Q: What does r²SCAN+rVV10 give for C₁₀H₁₈OS₄ (P2₁, #4)?
A: The me* along a is 3.3 m0, the me* along b is 20 m0 and the effective mass of electrons along the ab-plane normal is 33 m0.

Q: What does hybrid DFT (HSE06) give for KBiTeO6 (P312)?
A: The computed Eg^dir is 3.18 eV, the computed band gap including spin-orbit coupling is 3.10 eV and the computed SOC-corrected minimum direct gap is 3.20 eV.

Q: What does DFT (r2SCAN) give for Y6IrSe3S2 (C2/m)?
A: The average volume of yttrium atoms by Bader partitioning is 15.6 Å3, the average volume of iridium atoms by Bader partitioning is 34.6 Å3, the average volume of selenium atoms by Bader partitioning is 32.0 Å3 and the average volume of sulfur atoms by Bader partitioning is 27.8 Å3.

Task: estimate the r²SCAN+rVV10 result for Tl₂Mg₂US₆ (C2/m, #12).
Answer: me* (DOS) 29 m0, conduction-band effective DOS at 300 K 3.9e+21 cm⁻³, energy distance from the lowest conduction band to the next 0.22 eV, hole mass 1.7 m0, hole density-of-states effective mass 4.1 m0 and valence band effective density of states Nv at 300 K 2.1e+20 cm⁻³

Q: What does DFT (r2SCAN) give for Cs₂NaErF₆ (Fm-3m, #225)?
A: The elastic constant C11 is 65.6 GPa, the elastic constant C12 is 25.5 GPa and the elastic constant C44 is 22.2 GPa.

Q: What does r²SCAN+rVV10 give for C₁₄H₁₈F₄I₂N₂S₂ (P-1, #2)?
A: The magnitude of e²qQ/h at the S site is 43.8 MHz, the highest ν_NQR(S) is 23.1 MHz, the iodine electric field gradient (Vzz) is 130 ×10²¹ V/m², the EFG asymmetry parameter η at the I site is 0.11, the magnitude of e²qQ/h at the I site is 2168 MHz and the highest ν_NQR(I) is 649 MHz.

Q: What does DFT (r2SCAN) give for Na₂Cd₃Si₃O₁₀ (C2/c, #15)?
A: The hole effective mass at 10° from the c axis is 2.3 m0, the hole eff. mass (b direction) is 5.1 m0 and the hole effective mass at 10 degrees from the direction perpendicular to the bc plane is 7.8 m0.

Q: What does r²SCAN + spin-orbit coupling give for BaLaCuO3 (Cmcm)?
A: The spin splitting ΔEVB is 0.00 meV, the valence-band spin-splitting strength αv is 0.00 eV Å, the magnitude of the conduction-band spin splitting is 0.00 meV and the k-linear conduction-band spin-splitting coefficient is 0.00 eV Å.

Task: estimate the DFT (r2SCAN) result for Y₄AsS₃ (Pm-3m, #221).
Answer: elastic constant C11 228 GPa, elastic constant C12 27.8 GPa and elastic constant C44 36.8 GPa

Q: What does DFT (r2SCAN) give for SrAuZnGe2 (I-4m2)?
A: The electron occupation of the 4p subshell per germanium atom is 3.6 and the occupied Ge 4p band center relative to the Fermi level is -3.22 eV.

Task: estimate the DFT (r2SCAN) result for CuAsF₆ (P-31c, #163).
Answer: elastic shear modulus 11.7 GPa, elastic modulus 30.1 GPa, lateral contraction ratio ν 0.29, D_calc 4.15 g cm⁻³, bulk modulus (K) 22.4 GPa and A^U 0.85

Q: What does r²SCAN+rVV10 give for C₇H₅Cl₂NO (Cc, #9)?
A: The pressure derivative of the band gap is -2.3 meV/GPa, the computed change in band gap per unit volumetric strain is 0.03 eV, the computed direct band gap deformation potential ∂Eg,dir/∂ln V is 0.50 eV and the bulk modulus (K) is 11.5 GPa.

Q: What does DFT (r2SCAN) give for Mg3RuZn8 (P3m1)?
A: The volume-normalised absorption cross-section of a small spherical particle in water over 400–700 nm is 8.6 μm²/μm³ and the volume-normalised absorption cross-section of a small spherical particle in water over 700–1350 nm is 3.1 μm²/μm³.

Q: What does r²SCAN + spin-orbit coupling give for K6PbO5 (I4mm)?
A: The spin splitting ΔEVB is 0.00 meV and the magnitude of the conduction-band spin splitting is 0.00 meV.

Task: estimate the DFT (r2SCAN) result for Ta₃Ni₂Pt₃ (Immm, #71).
Answer: electron occupation of the 5d subshell per tantalum atom 4.0, occupied Ta 5d band center relative to the Fermi level -2.94 eV, electron occupation of the 3d subshell per nickel atom 8.8, occupied Ni 3d band center relative to the Fermi level -2.09 eV, electron occupation of the 5d subshell per platinum atom 8.8 and occupied Pt 5d band center relative to the Fermi level -4.29 eV

Task: estimate the DFT (r2SCAN) result for TiV3Zn2C2 (P3m1).
Answer: interband part of Im ε(ω) at a photon energy of 3 eV 15 and interband part of Im ε(ω) at a photon energy of 5 eV 11

Q: What does r²SCAN+rVV10 give for PbRhH2F8 (C2/m)?
A: The me* (DOS) is 11 m0, the conduction-band effective DOS at 300 K is 9.4e+20 cm⁻³, the energy offset of the next same-spin conduction band is 2.00 eV, the hole mass is 2.4 m0, the hole density-of-states effective mass is 4.7 m0 and the valence band effective density of states Nv at 300 K is 2.5e+20 cm⁻³.

Task: estimate the DFT (r2SCAN) result for davanite (K₂TiSi₆O₁₅).
Answer: elastic constant C45 2.5 GPa, elastic constant C46 -7.7 GPa and elastic constant C56 -3.0 GPa

Q: What does DFT (r2SCAN) give for BaAg2Ga5 (Immm)?
A: The electron occupation of the 5p subshell per barium atom is 5.9, the occupied Ba 5p band center relative to the Fermi level is -13.69 eV, the electron occupation of the 4d subshell per silver atom is 9.7, the occupied Ag 4d band center relative to the Fermi level is -5.48 eV, the electron occupation of the 4s subshell per gallium atom is 1.3 and the occupied Ga 4s band center relative to the Fermi level is -5.92 eV.

Q: What does DFT (r2SCAN) give for SrCa₂MgRh (P4/mmm, #123)?
A: The local magnetic moment on Sr is 0.13 μ_B and the local magnetic moment on Rh is 0.12 μ_B.

Task: estimate the DFT (r2SCAN) result for the 151Eu Mössbauer effect in Eu₂MnH₆ (Fm-3m, #225).
Answer: europium isomer shift referenced to EuF₃ -9.1 mm/s, Eu quadrupole interaction eQV_zz 5.18 mm/s, europium electric field gradient (Vzz) 4.12 ×10²¹ V/m² and EFG asymmetry parameter η at the Eu site 0.00

Q: What does DFT (r2SCAN) give for Hf₃Rh₄Cu (Pmmm, #47)?
A: The elastic shear modulus is 75.4 GPa, the elastic modulus is 201 GPa, the lateral contraction ratio ν is 0.33, the D_calc is 13.1 g cm⁻³, the bulk modulus (K) is 199 GPa and the A^U is 0.25.

Task: estimate the DFT (r2SCAN) result for Au₄In₃Sn (I4/mmm, #139).
Answer: mean interband ε″ (800–2500 nm) 34

Task: estimate the r²SCAN+U result for Li₆CrBr₈ (I4/mmm, #139).
Answer: me* (DOS) 2.4 m0, conduction-band effective DOS at 300 K 9.2e+19 cm⁻³, energy offset of the next same-spin conduction band 3.78 eV, absolute energy difference between the majority- and minority-spin conduction band edges 2.23 eV, hole mass 2.7 m0 and hole density-of-states effective mass 1.6 m0